When MgPdAu6 (space group Fmmm) is calculated with r2SCAN meta-GGA, the permittivity at 633 nm (ε1) is -7.9 and the permittivity at 633 nm (ε2) is 8.6.

We ran r2SCAN meta-GGA on ZrPdP (space group Pnma) and found that its permittivity at 633 nm (ε1) is 11 and its permittivity at 633 nm (ε2) is 20.

When CaLa (space group P-3m1) is calculated with r2SCAN meta-GGA, the permittivity at 633 nm (ε1) is -7.9 and the permittivity at 633 nm (ε2) is 17.

When tantalum nickel sulfide (Ta$_{2}$NiS$_{5}$) (space group Cmcm, no. 63) is calculated with r2SCAN+rVV10, the permittivity at 633 nm (ε1) is 12 and the permittivity at 633 nm (ε2) is 10.

When the Y-Ni-Ir compound Y$_{2}$NiIr (space group Fm$\bar{3}$m, no. 225) is calculated with r2SCAN meta-GGA, the permittivity at 633 nm (ε1) is -3.1 and the permittivity at 633 nm (ε2) is 10.

We ran r2SCAN meta-GGA on Pt6B (space group Fddd) and found that its permittivity at 633 nm (ε1) is -13 and its permittivity at 633 nm (ε2) is 18.

When In3Te (space group Pmmn) is calculated with r2SCAN+rVV10, the permittivity at 633 nm (ε1) is -13 and the permittivity at 633 nm (ε2) is 33.

We ran r2SCAN meta-GGA on the nickel gold antimonide NiAuSb$_{2}$ (space group P$\bar{3}$m1, no. 164) and found that its permittivity at 633 nm (ε1) is -12 and its permittivity at 633 nm (ε2) is 24.

When Cu3AuIn (space group Imma) is calculated with r2SCAN meta-GGA, the permittivity at 633 nm (ε1) is -10 and the permittivity at 633 nm (ε2) is 11.

We ran r2SCAN+rVV10 on Ca$_{6}$O$_{2}$Sb$_{3}$ (space group I4/mmm, no. 139) and found that its permittivity at 633 nm (ε1) is 5.3 and its permittivity at 633 nm (ε2) is 0.21.

We ran r2SCAN meta-GGA on the barium palladium phosphide BaPdP (space group P2$_{1}$3, no. 198) and found that its permittivity at 633 nm (ε1) is 7.0 and its permittivity at 633 nm (ε2) is 18.

When GaS$_{2}$Te$_{3}$Y$_{6}$ (space group C2/m, no. 12) is calculated with r2SCAN+rVV10, the permittivity at 633 nm (ε1) is 1.6 and the permittivity at 633 nm (ε2) is 8.5.

When K$_{2}$Po$_{5}$ (space group C2/m, no. 12) is calculated with r2SCAN+rVV10, the permittivity at 633 nm (ε1) is 6.4 and the permittivity at 633 nm (ε2) is 16.

We ran r2SCAN meta-GGA on Mg8Ag6In (space group R-3) and found that its permittivity at 633 nm (ε1) is -11 and its permittivity at 633 nm (ε2) is 12.

We ran r2SCAN meta-GGA on the Ca-Mg-Pd-Ga compound Ca$_{2}$MgPd$_{2}$Ga$_{5}$ (space group P4/mbm, no. 127) and found that its permittivity at 633 nm (ε1) is -11 and its permittivity at 633 nm (ε2) is 20.

When the Sr-La-Zn compound SrLaZn$_{4}$ (space group Imm2, no. 44) is calculated with r2SCAN meta-GGA, the permittivity at 633 nm (ε1) is -9.2 and the permittivity at 633 nm (ε2) is 16.

We ran r2SCAN meta-GGA on the La-Pd-Zn compound La$_{6}$PdZn$_{5}$ (space group Cmmm, no. 65) and found that its permittivity at 633 nm (ε1) is -3.8 and its permittivity at 633 nm (ε2) is 20.

When the zirconium tantalum carbide ZrTa$_{2}$C$_{3}$ (space group Immm, no. 71) is calculated with r2SCAN meta-GGA, the permittivity at 633 nm (ε1) is -3.6 and the permittivity at 633 nm (ε2) is 6.2.

We ran r2SCAN meta-GGA on L12 AuCu$_{3}$ and found that its permittivity at 633 nm (ε1) is -10 and its permittivity at 633 nm (ε2) is 8.9.

When the Ta-Ru-Pt compound TaRu$_{2}$Pt (space group P4/mmm, no. 123) is calculated with r2SCAN meta-GGA, the permittivity at 633 nm (ε1) is 18 and the permittivity at 633 nm (ε2) is 35.

We ran r2SCAN meta-GGA on BaSr2CaPt (space group P4/mmm) and found that its permittivity at 633 nm (ε1) is -2.9 and its permittivity at 633 nm (ε2) is 9.7.

We ran r2SCAN meta-GGA on the La-Zn-Ga compound La$_{2}$Zn$_{2}$Ga (space group Cmmm, no. 65) and found that its permittivity at 633 nm (ε1) is -2.9 and its permittivity at 633 nm (ε2) is 20.

We ran r2SCAN meta-GGA on the ytterbium palladium hydride YbPdH$_{3}$ (space group Pm$\bar{3}$m, no. 221) and found that its permittivity at 633 nm (ε1) is 0.38 and its permittivity at 633 nm (ε2) is 3.9.

When the V-Zn compound VZn$_{2}$ (space group I4/mmm, no. 139) is calculated with r2SCAN meta-GGA, the permittivity at 633 nm (ε1) is 8.6 and the permittivity at 633 nm (ε2) is 29.

When the Nb-Pd-Pt compound Nb$_{2}$Pd$_{4}$Pt (space group C2/m, no. 12) is calculated with r2SCAN meta-GGA, the permittivity at 633 nm (ε1) is 11 and the permittivity at 633 nm (ε2) is 27.

When Mo2Ir3Zn (space group P4/mmm) is calculated with r2SCAN meta-GGA, the permittivity at 633 nm (ε1) is 3.3 and the permittivity at 633 nm (ε2) is 36.

We ran r2SCAN meta-GGA on the yttrium zirconium copper germanide YZr$_{2}$Cu$_{4}$Ge$_{4}$ (space group Immm, no. 71) and found that its permittivity at 633 nm (ε1) is 9.4 and its permittivity at 633 nm (ε2) is 22.

When Ca2Rh3PtSn4 (space group P-4m2) is calculated with r2SCAN meta-GGA, the permittivity at 633 nm (ε1) is -6.6 and the permittivity at 633 nm (ε2) is 10.

When the La-Rh-Ir compound La$_{2}$Rh$_{3}$Ir (space group R$\bar{3}$m, no. 166) is calculated with r2SCAN meta-GGA, the permittivity at 633 nm (ε1) is -11 and the permittivity at 633 nm (ε2) is 26.

When La4Co2Ni (space group I-42d) is calculated with r2SCAN meta-GGA, the permittivity at 633 nm (ε1) is -9.2 and the permittivity at 633 nm (ε2) is 28.

We ran r2SCAN meta-GGA on the Zr-Co-Sn compound Zr$_{6}$CoSn$_{2}$ (space group P$\bar{6}$2m, no. 189) and found that its permittivity at 633 nm (ε1) is 0.32 and its permittivity at 633 nm (ε2) is 18.

When the Ba-Pd compound Ba$_{2}$Pd (space group Pnma, no. 62) is calculated with r2SCAN meta-GGA, the permittivity at 633 nm (ε1) is 0.72 and the permittivity at 633 nm (ε2) is 7.6.